{"formula": "N at the Σ9 (114)[1-10] symmetric tilt grain boundary in bcc Mo", "case": "one solute atom per 0.84 nm²", "xc": "PBEsol", "remark": "only its sign in r2SCAN was checked against measurements", "Rice-Wang strengthening energy per solute atom (positive = strengthening, negative = embrittling), solute left at its as-cleaved site [eV]": -0.01}
{"formula": "N located at the Σ5 (001) twist grain boundary of fcc Ir", "case": "one solute atom per 0.74 nm²", "xc": "RPBE", "remark": "only its sign in r2SCAN was checked against measurements", "Rice-Wang strengthening energy per solute atom (positive = strengthening, negative = embrittling), solute left at its as-cleaved site [eV]": -2.12}
{"formula": "B at the Cu(111)/β-Si3N4(0001) coincidence interface", "case": "one solute atom per 0.50 nm², matched at 9:1 surface cells, rotated by 0°, Si3N4 strained by -0.3% and -0.3%", "xc": "RPBE", "remark": "the same calculation in r2SCAN missed its lab check; an idealized interface, with no sites tried inside the Si3N4; the fracture surfaces are metastable; the conductor would break within itself first; includes a transfer of charge that parted faces wouldn't have", "Rice-Wang change in work of separation per solute atom, solute on the Si3N4 fracture surface (negative if embrittling) [eV]": -1.04}
{"formula": "Ag impurity at the fcc-Cu Σ13(510)[001] STGB", "case": "one solute atom per 0.98 nm²", "xc": "RPBE", "remark": "only its sign in r2SCAN was checked against measurements", "Rice-Wang strengthening energy per solute atom (positive = strengthening, negative = embrittling), solute left at its as-cleaved site [eV]": 0.12}
{"formula": "interstitial B at the coincidence interface of NiAl(110) with bcc Ta(110)", "case": "one solute atom per 0.70 nm², matched at 2:3 surface cells, rotated by 0°, Ta strained by 0.1% and 0.1%", "xc": "PBEsol", "remark": "the same calculation in r2SCAN missed its lab check; an idealized interface, with no sites tried inside the Ta; the conductor would break within itself first", "change in ideal work of separation per segregant atom, Rice-Wang thermodynamic model, segregant on the Ta fracture surface (negative if embrittling) [eV]": 1.15}
{"formula": "hcp Ru (11-23)[1-100] symmetric tilt grain boundary containing Ta", "case": "one solute atom per 0.83 nm²", "xc": "RPBE", "remark": "only its sign in r2SCAN was checked against measurements", "Rice-Wang ΔW_sep per solute, most favorable free-surface site on either side of the fracture (< 0 embrittling) [eV]": 0.29}
{"formula": "interstitial C at the coincidence interface of tetragonal MoSi2(110) with TiN(001)", "case": "one solute atom per 1.06 nm², matched at 6:12 surface cells, rotated by 1.7°, TiN strained by 2.7% and -3.8%", "xc": "RPBE", "remark": "the same calculation in r2SCAN missed its lab check; an idealized interface, with no sites tried inside the TiN", "Rice-Wang change in work of separation per solute atom, solute on the MoSi2 fracture surface (negative if embrittling) [eV]": -0.70}
{"formula": "Ru substituting for Al at the Σ3 (111)[1-10] symmetric tilt grain boundary in NiAl with the CsCl structure", "case": "one solute atom per 0.57 nm²", "xc": "RPBE", "remark": "not checked against measurements", "Rice-Wang ΔW_sep per solute, most favorable free-surface site on either side of the fracture (< 0 embrittling) [eV]": -0.26}
{"formula": "WSi2 (C11b), (114)[1-10] symmetric tilt GB, Ti on Si site", "case": "one solute atom per 0.82 nm²", "xc": "RPBE", "remark": "not checked against measurements", "Rice-Wang strengthening energy per solute atom (positive = strengthening, negative = embrittling), solute left at its as-cleaved site [eV]": 0.17}
{"formula": "Ta at the Σ5 (001) twist grain boundary in fcc Rh", "case": "one solute atom per 0.72 nm²", "xc": "PBEsol", "remark": "only its sign in r2SCAN was checked against measurements", "Rice-Wang ΔW_sep per solute, most favorable free-surface site on either side of the fracture (< 0 embrittling) [eV]": -0.20}
{"formula": "Cu at the Mo(110)/Ru(0001) coincidence interface", "case": "one solute atom per 1.05 nm², matched at 15:16 surface cells, rotated by 24.7°, Ru strained by 3% and 0.9%", "xc": "RPBE", "remark": "the same calculation in r2SCAN missed its lab check; an idealized interface, with no sites tried inside the Ru", "change in ideal work of separation per segregant atom, Rice-Wang thermodynamic model, segregant on the Ru fracture surface (negative if embrittling) [eV]": -0.11}
{"formula": "interfacial Cu in the Mo(110)/N-TiN(111) coincidence interface (N-terminated TiN)", "case": "one solute atom per 0.98 nm², matched at 14:13 surface cells, rotated by 0.8°, TiN strained by 0.2% and -2.7%", "xc": "PBEsol", "remark": "the same calculation in r2SCAN missed its lab check; an idealized interface, with no sites tried inside the TiN; the fracture surfaces are metastable", "Rice-Wang change in work of separation per solute atom, solute on the TiN fracture surface (negative if embrittling) [eV]": -1.15}
{"formula": "Cl substituting for Co at the coincidence interface of Si-terminated CoSi2(111) with two sheets of graphene", "case": "one solute atom per 1.10 nm², matched at 3:7 surface cells, rotated by 10.9°, graphene strained by 0.1% and 0.1%", "xc": "RPBE+D4", "remark": "the same calculation in r2SCAN missed its lab check; an idealized interface, with no sites tried inside the graphene", "Rice-Wang change in work of separation per solute atom, solute on the CoSi2 fracture surface (negative if embrittling) [eV]": -0.64}
{"formula": "Mn at the coincidence interface of Cu(111) with N-terminated TiN(111)", "case": "one solute atom per 0.66 nm², matched at 4:3 surface cells, rotated by 30°, TiN strained by -2.4% and -2.4%", "xc": "PBEsol", "remark": "the same calculation in r2SCAN missed its lab check; an idealized interface, with no sites tried inside the TiN", "change in ideal work of separation per segregant atom, Rice-Wang thermodynamic model, segregant on the Cu fracture surface (negative if embrittling) [eV]": 0.85}
{"formula": "N at the coincidence interface of Mo(110) with N-terminated WC-type TaN(0001)", "case": "one solute atom per 1.05 nm², matched at 15:14 surface cells, rotated by 0.4°, TaN strained by 1.4% and -0.7%", "xc": "r²SCAN", "remark": "this method missed its lab check; an idealized interface, with no sites tried inside the TaN; the fracture surfaces are metastable", "Rice-Wang change in work of separation per solute atom, solute on the TaN fracture surface (negative if embrittling) [eV]": 2.52, "change in Griffith work of interfacial separation due to the solute, per unit area, solute on the TaN free surface after cleavage [J/m²]": 0.38}
{"formula": "P substituting for Cu at the (211) twin boundary in θ-CuAl2", "case": "one solute atom per 0.74 nm²", "xc": "r²SCAN", "remark": "not checked against measurements", "Rice-Wang ΔW_sep per solute, most favorable free-surface site on either side of the fracture (< 0 embrittling) [eV]": -1.47, "change in ideal work of separation per area, solute in its most stable free-surface site on either side [J/m²]": -0.32, "E_seg^FS (substitutional in bulk CuAl2 → lowest-energy site on either fracture surface, negative = bound) [eV]": -1.69}